Simulation summary

| Compound | Symmetry | Method | Result | lab value |
|---|---|---|---|---|
| LiPN2 | I-42d | r2SCAN | density 2.95 g/cm³; cohesive energy 4.60 eV/atom | - |
| CsCl-type PdBe | - | r2SCAN | density 8.62 g/cm³; cohesive energy 4.53 eV/atom; states at Fermi level 0.46 per eV per atom | density = 8.54 g/cm³ (X-ray density) |